Calculated properties

compound & symmetry & system & functional & remark & axial ⁹¹Zr hyperfine coupling b (A∥ = a + 2b) [MHz] \\
\hline
monoclinic ZrO2 & P21/c & vacancy of O next to a vacancy of O, charge -1, spin 1/2, on the O site with 4 Zr at a mean 2.21 Å and the O site with 4 Zr at a mean 2.21 Å, about Ci symmetry, nucleus: Zr with 6 O at 2.05 to 2.26 Å, 3.46 Å from the atom with the most spin, mean of 2 alike & HSE06 & hardly checked against measurements for such a metal; the orbital term is left out, and may be large; the isotropic part lacks core polarization & -1.56 \\
HfZrO$_{4}$ (HZO) & #7 & V$_\text{O}$–H$_\text{i}$ center, polar orthorhombic phase, Hf and Zr in alternate (001) planes, charge -2, spin 1/2, on the O site with 1 Hf and 2 Zr at a mean 2.11 Å, about C1 symmetry, nucleus: Zr with 1 H at 2.10 Å and 6 O at 2.10 to 2.75 Å, 3.17 Å from the atom with the most spin & r2SCAN on HSE06 geometries & hardly checked against measurements for such a metal; the orbital term is left out, and may be large; the isotropic part lacks core polarization; in a test radical the isotropic part was over 25% off the all-electron value & -8.64 \\